the reaction Rh(Me-amd)(CO)2(g) + 2 SiH2I2(g) → RhSi(s) + SiI4(g) + CH3CHNCH3(g) + HCN(g) + 2 CO(g) + 5/2 H2(g) (Me-amd: N,N'-dimethylacetamidinate) was studied in r2SCAN+rVV10//rev-vdW-DF2 (remark: this method missed its lab check, putting depositions too far uphill), where its ΔE_elec of reaction equals 1.43 eV, its Gibbs reaction energy at 200 °C, all gases at 1 bar each equals -1.64 eV, its Gibbs reaction energy at 300 °C, all gases at 1 bar each equals -2.19 eV and its Gibbs reaction energy at 400 °C, all gases at 1 bar each equals -2.75 eV.
Within r2SCAN+rVV10//rev-vdW-DF2, the net reaction IrF6(gas) + 3 CH3CH(CH3)OH(gas) → Ir(solid) + 3 CH3C(CH2)OH(gas) + 6 HF(gas) (remark: this method missed its lab check, putting depositions too far uphill) is found to have a ΔE_elec of reaction of -1.85 eV, a Gibbs reaction energy at 200 °C, all gases at 1 bar each of -5.65 eV, a Gibbs reaction energy at 300 °C, all gases at 1 bar each of -6.38 eV and a Gibbs reaction energy at 400 °C, all gases at 1 bar each of -7.11 eV.